Calculations on Ba3ZnP2S (P4/mmm) with LDA yield an E_f of -1.3 eV atom⁻¹.
Calculations on A15 V3Si (Pm-3n) with PET-MAD-S 1.6 (machine-learned potential) (remark: without LO-TO splitting) yield a highest optical phonon frequency at Γ of 362 cm^-1.